Formula, Space group, System, Theory, MLIP energy barrier for copper migration via the vacancy mechanism [eV], E_m(V_Cu) for 3D percolation (MLIP) [eV]
tetragonal Cu2FeI4, I-42m, "ion: Cu, by: vacancy", the learned potential PET-OMat (on structures that it relaxed and DFT didn't), 0.35, 0.49